Within r2SCAN+rVV10, Rb2LiNp2S6 in C2/m is found to have an average Rb Bader charge of 0.82 e, an average Li Bader charge of 0.91 e, an average Np Bader charge of 2.04 e and an average S Bader charge of -1.11 e. scandium(III) telluride (Sc2Te3) in P21/m was studied in HSE06, where its calculated smallest direct gap equals 0.93 eV, its calculated band gap in the presence of spin-orbit coupling equals 0.55 eV and its calculated min. direct gap (incl. SOC) equals 0.64 eV.